First-principles data

compound; symmetry; theory; shear modulus [GPa]; Young's modulus (Y) [GPa]
BaHgO2; R-3m; r2SCAN+rVV10; 9; 25